Simulation summary

We ran B2GP-PLYP-D3(BJ)//ωB97X-D3(BJ) on the gas-phase dissociation ScCl2(NEtMe) → ScCl(NEtMe) + Cl (remark: not checked against measurements) and found that its bond dissociation energy at 0 K is 5.41 eV.